* Mg<sub>4</sub>Zn<sub>2</sub>GeO<sub>8</sub> in I4/mmm, #139: GGA-PBEsol calculated band gap 2.2 eV
* Zn2Ge in Fm-3m: MS-B86bl calculated band gap 0.0 eV
* SrAl2 in I41/amd: HSE06 hybrid DFT calculated band gap 0.0 eV
* TiPtS<sub>3</sub>Se in P3m1, #156: MS0 calculated band gap 0.2 eV